DFT results

| Crystal | System | Theory | Remark | ¹¹⁵In C_Q [MHz] | η (EFG) |
|---|---|---|---|---|---|
| a-InGaZnO4 | In atom (with a share of the trapped electrons; neighbours O at 2.11, 2.27, 2.32, 2.40 and 2.44 Å; nearest metal Ga at 2.65 Å; 2.29 Å from the defect) at an O vacancy holding one H (charge -1; as H on metal; the missing O was bonded to 3 In and 1 Ga; nearest metals Ga at 2.0 Å, Ga at 2.2 Å, In at 2.3 Å, In at 2.3 Å and In at 2.9 Å) | r2SCAN | such values missed their lab check, which had only other elements; a learned potential made the glass; metals trap two of the electrons, and in HSE06 such forms are almost never as stable as charge +1; includes a lasting rearrangement of the glass | -360 | 0.15 |